compound  space group  functional  result
BaBiO(BO$_3$)  Pnma  r²SCAN shifted to the HSE06 gap  refractive index at 589 nm (along a) 1.96; refractive index at 589 nm (along b) 2.06; refractive index at 589 nm (along c) 1.95
sulvanite Cu$_3$NbS$_4$  P$\bar{4}$3m  HSE06  calculated band gap 2.6 eV